| Compound | Symmetry | System | Functional | Remark | Surface energy γ [J/m^2] |
|---|---|---|---|---|---|
| hexagonal niobium disilicide(0001) surface | - | 8.8 Å thick layer | r2SCAN | - | 2.38 |
| alpha-tellurium dioxide(001) surface | P41212 | 9.3 Å thick layer | r2SCAN | doubtful: it includes the strain energy of another functional's geometry | 0.53 |
| Zn2SeTe(11-20) surface | P3m1 | 4.1 Å thick layer | PET-OMAD-S (machine-learned potential) | - | 0.25 |
| La-Ni-In compound La2Ni2In | P4/mbm | (100) surface plane, 11.3 Å thick layer | PBEsol | - | 1.21 |
| WSiC2(11-20) surface | P3m1 | 6.2 Å thick layer | r2SCAN+rVV10 | - | 2.44 |
| Co-Pt-Al compound CoPt2Al2 | Imm2 | (010) surface plane, 3.7 Å thick layer | PET-OMat-S (machine-learned potential) | - | 1.57 |
| orthorhombic LaGaO3 | Pnma | (001) surface, 11.0 Å film | PBE+D3 | doubtful: it includes the strain energy of another functional's geometry | 1.43 |
| L12 MnPt3(111) surface | - | 6.7 Å thick layer | PET-OMat-S (machine-learned potential) | - | 1.61 |
| M'-lutetium tantalate(010) surface | - | 16.2 Å thick layer | MACE-MPA-0 (machine-learned potential) | - | 0.79 |
| scandium cobalt telluride ScCoTe | F-43m | (110) surface plane, 6.4 Å thick layer | PBE | - | 1.14 |
| wolframite-type ScTaO4 | P2/c | (001) surface, 10.1 Å film | PBEsol | - | 1.54 |
| strontium aluminum tin hydride SrAlSnH | P3m1 | (11-20) surface plane, 4.5 Å thick layer | PBEsol | - | 0.82 |
| rocksalt scandium mononitride(110) surface | - | 9.6 Å thick layer | PBE | - | 2.60 |
| Mg3P2 | P-3m1 | (11-20) surface, 10.3 Å film | SevenNet-0 (machine-learned potential) | - | 0.81 |
| hexagonal lanthanum(III) chloride(0001) surface | - | 4.4 Å thick layer | SevenNet-0 (machine-learned potential) | - | 0.07 |
| GaAl3P3As(11-20) surface | R3m | 7.8 Å thick layer | PBEsol | doubtful: it includes the strain energy of another functional's geometry | 0.89 |
| Ta-Co-Al compound TaCo2Al | P4/mmm | (110) surface plane, 3.9 Å thick layer | PBE | doubtful: it includes the strain energy of another functional's geometry | 2.35 |
| vacancy-ordered double perovskite cesium hexachlorotellurate(111) surface | - | 6.0 Å thick layer | SevenNet-l3i5 (machine-learned potential) | - | 0.03 |
| scandium aluminum nitride ScAlN2 | R-3m | (11-20) surface plane, 4.6 Å thick layer | PBE | - | 2.83 |
| Nb2WMo2 | R-3m | (0001) surface, 9.2 Å film | PBEsol | - | 3.52 |
| wolframite-type indium tantalate(001) surface | - | 10.3 Å thick layer | PBEsol | - | 1.41 |
| LuNaSSe | I41md | (100) surface, 11.2 Å film | r2SCAN+SOC | doubtful: it includes the strain energy of another functional's geometry | 0.40 |
| cesium strontium bromide (CsSrBr3) | Pnma | (001) surface plane, 8.1 Å thick layer | PBEsol | - | 0.21 |
| rocksalt zirconium mononitride(001) surface | - | 6.9 Å thick layer | PBE | - | 1.36 |